Formula & Space group & System & Method & Result \\
\hline
AgCu2Sn & F-43m & - & PBEsol & unit-cell parameter a 6.288 Å; mass density 9.451 g cm⁻³; mean nearest-neighbor separation 2.723 Å; smallest first-neighbour distance of tin 2.723 Å; maximum first-shell Sn–neighbour separation r$_{max}$ 2.723 Å \\
Zn$_{2}$HgS$_{2}$Se & Cm & - & PBEsol+D3(BJ) & formation energy -0.63 eV atom⁻¹ \\
HfZr$_{2}$TiO$_{8}$ & Cmm2 & -4.5% (001) biaxial strain & HSE06 & computed min. direct gap 4.481 eV \\
LiMgAuSn & F-43m & - & PBE & density of states N(E) averaged over approximately E$_{F}$ ± 0.2 eV 0.193 states/eV per atom; avg. Fermi velocity v$_{F}$ 8.298 10⁵ m/s; VRH shear modulus G 17.57 GPa; modulus of elasticity (Hill average) 48.47 GPa; elastic stiffness coefficient c$_{11}$ 71.94 GPa; elastic stiffness coefficient c$_{12}$ 64.79 GPa \\
NbSi7C8 & P3m1 & - & SevenNet-l3i5 (machine-learned potential) & formation energy -0.18 eV atom⁻¹ \\
Mg$_{2}$SnHfO$_{6}$ & R3 & - & MACE-MPA-0 (machine-learned potential) & formation energy -2.76 eV atom⁻¹ \\
InGa$_{4}$AlN$_{6}$ & P3m1 & - & rev-vdW-DF2 & hole effective mass (harmonic mean over directions) 0.569 m_0 \\
PbBi & P4/mmm & - & PW91 & density of states N(E) averaged over approximately E$_{F}$ ± 0.2 eV 0.537 states/eV per atom \\